| formula | symmetry | case | method | remark | result |
|---|---|---|---|---|---|
| h-BN | P63/mmc | Be on B's site next to Be on B's site, at the measured lattice, charge +1, spin 3/2, about C1 symmetry, nucleus: Be with 4 N at 1.62 to 1.95 Å, part of the defect, 1.62 Å from the atom with the most spin | DFT-HSE06 | - | isotropic ⁹Be hyperfine coupling a 4.08 MHz; axial ⁹Be hyperfine coupling b (A∥ = a + 2b) 0.26 MHz; quadrupole coupling eQVzz/h of ⁹Be 0.84 MHz; field-gradient asymmetry η 0.66; net spin on the atom (in its Voronoi cell) 0.000 electrons; net s spin on the atom (in its PAW sphere) -0.009 electrons |
| hydroxylated α-cristobalite SiO2(101) (4.9 OH/nm², single silanols) | - | etch step (*NH)SiF2(CH3) + HCl(g) → *NH2 + SiClF2(CH3)(g) (HCl breaking the last Si-N back bond), in-plane cell area of 1.63 nm² | HSE06-D3(BJ)//r²SCAN+rVV10 | the saddle covers only a later part of the step | calculated gap of the thin slab with its surface states (at the transition state) 6.46 eV |
| HfZrO4 | Pc, monoclinic | Y-on-Hf substitution (Y_Hf), spin-1/2 center of approximate C1 symmetry in the 0 charge state, polar o-phase, Hf and Zr ordered on alternate (001) planes | PBEsol on HSE06 geometries | a lower, rearranged state exists; the defect's images may have set the spin's place | net spin on all the Hf atoms -0.02 electrons; net spin on all the O atoms 1.03 electrons; net spin on all the Y atoms 0.00 electrons; net spin on all the Zr atoms -0.01 electrons |
| the reaction Si2H6* → SiH3SiH2* + H* on Si-terminated NbSi2(10-12) precovered with 3.9 N(CH3)2 per nm² | - | 1.53 nm² cell | harmonic transition-state theory on r²SCAN+rVV10//rev-vdW-DF2 | the same calculation in rev-vdW-DF2 missed its lab check on clean surfaces' barriers; the layer rearranges into a higher form than its reference, and a lower one may exist | log10 of the reaction probability per collision from the gas (300 °C, if the layer doesn't block it) -0.6 |